Within rev-vdW-DF2, the reaction AlH3(N(CH3)3)* → AlH3* + N(CH3)3* on Al-terminated RuAl(100) precovered with 2.5 acac per nm² (1.61 nm² cell, acac: acetylacetonate) (remark: this method missed its lab check on clean surfaces' barriers; the barrier may be too high, as the path starts above the reactants' lowest state) is found to have a transition-state energy relative to the adsorbed reactant of 1.00 eV and a saddle-point energy with respect to the gaseous reactant of -0.75 eV.
Within rev-vdW-DF2, the surface reaction CH₂C(O)CHCO_ads → CHC(O)CHCO_ads + H_ads on single-crystal Rh(100) (remark: this method missed its lab check) is found to have a transition-state energy relative to the adsorbed reactant of 0.96 eV.
Within rev-vdW-DF2, the elementary step Ir(CH₂CHCH₂)₃* → Ir(CH₂CHCH₂)₂(CH₂CCH₂)* + H* on NH-covered Ir(111) with 5.6 preadsorbed NH per nm² (lateral cell area: 1.61 nm²) (remark: this method missed its lab check on clean surfaces' barriers; the layer has a lower arrangement that the search missed; the search may have missed a lower arrangement of the layer) is found to have a transition-state energy relative to the adsorbed reactant of 0.88 eV.
the reaction CH3CCH* → CH3CC* + H* on Al-terminated Ni2Al3(10-11) was studied in r2SCAN+rVV10//rev-vdW-DF2 (remark: the same calculation in rev-vdW-DF2 missed its lab check), where its transition-state energy relative to the adsorbed reactant equals 1.45 eV and its saddle-point energy with respect to the gaseous reactant equals -1.35 eV.
Within r2SCAN+rVV10//rev-vdW-DF2, the reaction HfH(Cp)* → Hf(Cp)* + H* on Hf/N-terminated HfN(100) (remark: the same calculation in rev-vdW-DF2 missed its lab check) is found to have a transition-state energy relative to the adsorbed reactant of 1.19 eV.
Within optB88-vdW//rev-vdW-DF2, the reaction Cu(C2H5)* → Cu(C2H4)* + H* on Al/Cu-terminated η2-CuAl(001) (axes b < c < a) (remark: the same calculation in rev-vdW-DF2 missed its lab check; the barrier may be too low, as DFT didn't follow the whole path) is found to have a transition-state energy relative to the adsorbed reactant of 1.04 eV.
Within optB88-vdW//rev-vdW-DF2, the reaction Ti(cyclo[CCHCHCHCH])(CH3)2(Cp)* → Ti(CH3)2(Cp)* + cyclo[CCHCHCHCH]* on Si/Ti-terminated C54-TiSi2(131) (axes a < b < c) (remark: the same calculation in rev-vdW-DF2 missed its lab check; an adsorbate's ring lies on the surface, and has nearly left its metal) is found to have a transition-state energy relative to the adsorbed reactant of 0.94 eV.
the elementary step CH₃CH₂I* → CH₂CH₂I* + H* on N(CH₃)₂-covered Mo(110) with 4.5 preadsorbed N(CH₃)₂ per nm² (lateral cell area: 1.12 nm²) was studied in RPBE//rev-vdW-DF2 (remark: the program warned about an electronic state; the layer rearranges into a higher form than its reference, and a lower one may exist; a lower path, on which other bonds change too, may exist; a reactant or product has no intact minimum; the reactant is unbound in this method, so this means little), where its transition-state energy relative to the adsorbed reactant equals 1.17 eV.
the reaction H2O* → OH* + H* on Ru(10-15) precovered with 2.4 Me-amd per nm² (1.69 nm² cell, Me-amd: N,N'-dimethylacetamidinate) was studied in rev-vdW-DF2 (remark: this method missed its lab check on clean surfaces' barriers), where its transition-state energy relative to the adsorbed reactant equals 0.64 eV and its Ea,rev (from separately adsorbed products) equals 1.33 eV.
Within rev-vdW-DF2, the reaction Ni(cyclo[C(CHCH3)CHCHCHCH])(EtCp)* → Ni(EtCp)* + cyclo[C(CHCH3)CHCHCHCH]* on Ni/Si-terminated NiSi(010) (axes b < a < c) (remark: this method missed its lab check; an adsorbate's ring lies on the surface, and has nearly left its metal; the surface itself rearranges) is found to have a transition-state energy relative to the adsorbed reactant of 0.33 eV.
Within rev-vdW-DF2, the reaction AlH2(hfac)* → AlH2* + hfac* on Al/Cu-terminated θ-CuAl2(101) (hfac: hexafluoroacetylacetonate) (remark: this method missed its lab check; the saddle has no imaginary mode on a rigid slab; the surface itself rearranges; the barrier may be too low, as DFT didn't follow the whole path; DFT didn't follow the whole path) is found to have a transition-state energy relative to the adsorbed reactant of 1.37 eV and a saddle-point energy with respect to the gaseous reactant of -0.65 eV.
the elementary step AlCl₂I* → AlClI* + Cl* on D0₂₃-type ZrAl₃(110) with Al termination was studied in RPBE//rev-vdW-DF2, where its transition-state energy relative to the adsorbed reactant equals 0.08 eV and its saddle-point energy with respect to the gaseous reactant equals -1.36 eV.